DFT results

CoAgAl (I4mm), +1.6% uniaxial strain along [001], other dimensions held; r2SCAN meta-GGA; ⟨vF⟩ 4.652 10⁵ m/s
CoAl (R-3m), -1% biaxial strain in the (0001) plane; DFT (PBE); ⟨vF⟩ 2.624 10⁵ m/s; degree of spin polarisation around EF -43.45 %; highest spin magnetic moment among all atomic sites 1.398 Bohr magnetons; E_strain 2.462 meV/atom; half-trace of the in-plane stress tensor (compression negative) -2.968 GPa
NiAs-type NiTe (P63/mmc); DFT-LDA; ⟨vF⟩ 5.033 10⁵ m/s
PdAu (R-3m), ε_[1-100] = -1.2%, uniaxial; DFT (PBEsol); ⟨vF⟩ 5.098 10⁵ m/s; E_strain 0.803 meV/atom; stress along the uniaxial loading direction (positive for tension) -1.452 GPa
TaWC2 (R-3m), +2.4% uniaxial deformation along [1-100], cell otherwise fixed; DFT (PBE); ⟨vF⟩ 6.952 10⁵ m/s; E_strain 11.04 meV/atom; stress along the uniaxial loading direction (positive for tension) 13.15 GPa
HfN (hafnium nitride) (P6_3/mmc); DFT-LDA (remark: doubtful); ⟨vF⟩ 6.619 10⁵ m/s
TaAgCo2 (P4/mmm), in the unit cell of TaRuCo2; DFT (PBE); ⟨vF⟩ 2.801 10⁵ m/s; highest spin magnetic moment among all atomic sites 0.000 Bohr magnetons
L12 TiPd3, in the unit cell of TiZn3; DFT (PBEsol); ⟨vF⟩ 2.553 10⁵ m/s
WNi (P4/mmm), under biaxial strain of -3.6% in the (001) plane; DFT (PBE); ⟨vF⟩ 3.946 10⁵ m/s; E_strain 40.67 meV/atom; half-trace of the in-plane stress tensor (compression negative) -13.79 GPa
1T-vanadium disulfide, in the unit cell of CrS2; DFT (PBE); ⟨vF⟩ 1.489 10⁵ m/s; highest spin magnetic moment among all atomic sites 1.352 Bohr magnetons
BePbSTe (R3m); DFT-LDA; ⟨vF⟩ 11.27 10⁵ m/s
Ni2SeS (P-6m2), under +5.4% shear between [1-100] and [0001]; DFT (PBE); ⟨vF⟩ 3.635 10⁵ m/s; E_strain 0.154 meV/atom; shear stress component 0.112 GPa
Mg2PdZn (P4/mmm), +1% uniaxial deformation along [001], cell otherwise fixed; revTPSS (remark: doubtful); ⟨vF⟩ 9.437 10⁵ m/s
Zn2SbBr (P3m1); DFT-LDA (remark: doubtful); ⟨vF⟩ 3.929 10⁵ m/s
Li2InSn (Fm-3m), 6 GPa; r2SCAN meta-GGA (remark: doubtful); ⟨vF⟩ 12.67 10⁵ m/s
hcp zinc (P6_3/mmc); DFT (PBEsol) (remark: doubtful); ⟨vF⟩ 14.69 10⁵ m/s